Computed values

A Cl atom (in ClH2Si; bonded to Si, and to La of the surface) of reacted SiH2Cl2 (split into ClH2Si (on La and O) and Cl (on La)) on bare h-La2O3(0001) (areal coverage of 0.83 per square nanometer) was studied in PBEsol ΔSCF on r2SCAN+rVV10 geometries (remark: its lab check passed, but had no case like this; other products may be lower; a little less sure, as it converged slowly), where its Cl 2p3/2 core ionization energy (relative to the vacuum level of the surface with no adsorbate, calibrated using one experimental peak) equals 204.31 eV. A Cl atom (bonded to Hf) of intact adsorbed HfCl4 on hydroxylated anatase TiO2(001) at a terminal OH coverage of 4.7 nm⁻² (areal coverage of 0.78 per square nanometer) was studied in PBEsol ΔSCF on r2SCAN+rVV10 geometries (remark: its lab check passed, but had no case like this; the real surface's full reconstruction is left out), where its Cl 2p3/2 core ionization energy (relative to the vacuum level of the surface with no adsorbate, calibrated using one experimental peak) equals 204.13 eV. Within RPBE ΔSCF on r2SCAN+rVV10 geometries, a Cl atom (in Cl3Ti; bonded to Ti, and to W of the surface; one of 2 alike) of the adsorbed product of the step TiCl4 → TiCl3* + Cl* on bare W(110) (coverage 0.88 per nm²) (remark: its lab check passed, but had no case like this; the product may have lower forms) is found to have a Cl 2p3/2 BE (vs. EF, one-point calibration to experiment) of 198.99 eV. A Cl atom (bonded to 2 Zn of the surface) of reacted TaCl5 (split into Cl4Ta (on O and Zn) and Cl (on Zn)) on hydroxyl-covered wurtzite-type ZnO(0001) bearing 5.6 bridge-bonded OH groups per square nanometer (areal coverage of 0.92 per square nanometer) was studied in r2SCAN ΔSCF on r2SCAN+rVV10 geometries (remark: its lab check passed, but had no case like this; the slab has an unscreened polarization field; the slab's own field lowers the top's lines by roughly 0.2 eV against the substrate's; other products may be lower), where its Cl 2p3/2 core ionization energy (relative to the vacuum level of the surface with no adsorbate, calibrated using one experimental peak) equals 201.47 eV. A Cl atom (in Cl3Si; bonded to Si, and to Zn of the surface) of reacted SiCl4 (split into Cl3Si (on S and Zn) and Cl (on Zn)) on bare zinc-blende ZnS(110) (areal coverage of 0.82 per square nanometer) was studied in HSE06 ΔSCF on r2SCAN+rVV10 geometries (remark: its lab check passed, but had no case like this; other products may be lower), where its Cl 2p3/2 core ionization energy (relative to the vacuum level of the surface with no adsorbate, calibrated using one experimental peak) equals 205.22 eV. Within HSE06 ΔSCF on r2SCAN+rVV10 geometries, a Cl atom (bonded to Cu of the surface) of reacted SiH2Cl2 (split into ClH2Si (on Cu and O) and Cl (on Cu)) on clean Cu2O(111) (areal coverage of 0.81 per square nanometer) (remark: its lab check passed, but had no case like this; another termination may be more stable; the surface is metastable, as it has a lower form; includes a rearrangement of the slab; other products may be lower) is found to have a Cl 2p3/2 core ionization energy (relative to the vacuum level of the surface with no adsorbate, calibrated using one experimental peak) of 203.33 eV. Within r2SCAN ΔSCF on r2SCAN+rVV10 geometries, a Cl atom (bonded to Cl) of intact adsorbed Cl2 on a-HfO2 with F coverage of 6.7 nm⁻² (areal coverage of 0.84 per square nanometer) (remark: its lab check passed, but had no case like this; one small patch, and a learned potential made the glass; the surface is metastable, as it has a lower form; less sure, as electrons probably drifted into a level that the hole pulls down) is found to have a Cl 2p3/2 core ionization energy (relative to the vacuum level of the surface with no adsorbate, calibrated using one experimental peak) of 206.48 eV. Within r2SCAN ΔSCF on r2SCAN+rVV10 geometries, a Cl atom (bonded to P) of intact adsorbed PCl3 on clean Ru(0001) (areal coverage of 0.99 per square nanometer) (remark: its lab check passed, but had no case like this; at best metastable, as a reacted form is lower) is found to have a Cl 2p3/2 BE (vs. EF, one-point calibration to experiment) of 199.09 eV. Within RPBE ΔSCF on r2SCAN+rVV10 geometries, a Cl atom (in Cl3Ti; bonded to Ti, and to Ir of the surface; one of 2 alike) of the adsorbed product of the step TiCl4 → TiCl3* + Cl* on clean Ir(111) (areal coverage of 0.98 per square nanometer) (remark: its lab check passed, but had no case like this; the product may have lower forms) is found to have a Cl 2p3/2 BE (vs. EF, one-point calibration to experiment) of 198.62 eV. Within PBEsol ΔSCF on r2SCAN+rVV10 geometries, a Cl atom (bonded to Si; accepting an H bond from O) of intact adsorbed Si(nPr)Cl3 on hydroxylated monoclinic ZrO2(-111), with 4.5 bridging OH per nm² (coverage 0.75 per nm²) (remark: its lab check passed, but had no case like this; partly dissociated, with a bond stretched by over 18%; at best metastable, as a reacted form is lower; a bond of the surface opens) is found to have a Cl 2p3/2 core ionization energy (relative to the vacuum level of the surface with no adsorbate, calibrated using one experimental peak) of 203.08 eV. A Cl atom (bonded to Si; Cl-Si 2.09 Å; one of 2 alike) of intact adsorbed Si2Cl6 on clean GaN(10-10) (areal coverage of 1.01 per square nanometer) was studied in r2SCAN ΔSCF on r2SCAN+rVV10 geometries (remark: its lab check passed, but had no case like this; partly dissociated, with a bond stretched by over 18%; at best metastable, as a reacted form is lower), where its Cl 2p3/2 core ionization energy (relative to the vacuum level of the surface with no adsorbate, calibrated using one experimental peak) equals 204.61 eV. Within HSE06 ΔSCF on r2SCAN+rVV10 geometries, a Cl atom (in Cl3In; bonded to In, and to Si of the surface) of reacted InCl3 (inserted into a surface Ge-Si bond) on Si0.5Ge0.5(100)(2×1) surface with one hydrogen atom bonded to each end of every dimer (areal coverage of 0.82 per square nanometer) (remark: its lab check passed, but had no case like this; one random arrangement of the alloy; other products may be lower) is found to have a Cl 2p3/2 core ionization energy (relative to the vacuum level of the surface with no adsorbate, calibrated using one experimental peak) of 204.34 eV. Within HSE06 ΔSCF on r2SCAN+rVV10 geometries, a Cl atom (in ClF, which has no bond to the surface; bonded to F) of reacted ClF3 (split into ClF (with no bond to the surface), CH3F (with CH3 from the slab, with no bond to the surface) and F (on Si)) on Si(111), with one CH3 on each top Si atom (coverage 0.87 per nm²) (remark: other products may be lower; less sure, as electrons probably drifted into a level that the hole pulls down; a charge-transfer final state, so the main line may lie higher) is found to have a Cl 2p3/2 core ionization energy (relative to the vacuum level of the surface with no adsorbate, calibrated using one experimental peak) of 204.15 eV. A Cl atom (in ClMoO2; bonded to Mo; accepting 2 H bonds from N) of the adsorbed product of the step N-H* + MoO2Cl2 → N-MoO2Cl* + HCl on θ-TaN(0001), with a full layer of NH in the places of the next N (areal coverage of 1.12 per square nanometer) was studied in PBEsol ΔSCF on r2SCAN+rVV10 geometries (remark: its lab check passed, but had no case like this; an idealized termination; the program warned about the relaxation's electronic state; the slab is probably too thin, so it may be 0.4 eV off; the product may have lower forms), where its Cl 2p3/2 BE (vs. EF, one-point calibration to experiment) equals 199.17 eV.